Computed values

Task: estimate the GGA-PBEsol result for Al3InO4 [Amm2] (remark: doubtful: the cell and its end members may not have kept one structure).
Answer: energy of mixing from InO and AlO in the I4/mmm structure -21.05 meV/atom